Simulation summary

With DD-RSH-CAM, we obtain for carbon on the sulfur site in 2H-WS2 a full width at half maximum of the emission band at 300 K for electron capture at charge 0 of 0.18 eV.

Calculations on the reaction Hf(NEtMe)4 → HfC12H32N4(H)* (in which the surface's O-H bond parts, with what it took from the surface in brackets; Hf(NEtMe)4 = tetrakis(ethylmethylamido)hafnium) at a full inhibitor layer of acetic acid (bound by AcOH + OH* → C2H3O2* + H2O; 6.7 per nm²), less one molecule per cell, on amorphous HfO2 with 6.7 OH per nm² (1.19 nm² cell, gas at 10 Pa) with transition-state theory on rev-vdW-DF2//r²SCAN+rVV10 (remark: not checked against measurements; crowded by its periodic images; one patch of a glass that a learned potential made; with estimated vibrations) yield an Arrhenius activation energy for reaction from the adsorbed state (250 °C) of 0.92 eV, a log k (base 10, k in s⁻¹) for the surface reaction from the adsorbed state at 250 °C of 4.2 and a log10 of the site-normalised forward rate (s⁻¹) at 250 °C, reverse step neglected of -9.6.